Calculated properties

We ran r2SCAN+rVV10 on the band of the C-O stretch of CO bonded to Ru (the lower in wavenumber of 2 such; one mode per cell) at the reacting site after the step Ru(chd)(CO)3 → Ru(chd)(CO)2* + CO (chd = 1,3-cyclohexadiene) on hydroxylated α-cristobalite SiO$_2$(101) (single silanols, 4.9 OH/nm²) (1.6 nm² surface cell) (remark: the product may have lower forms) and found that its average length of the stretching bonds is 1.164 Å and its Cartesian interatomic force constant along the bond is 89.9 eV/Å².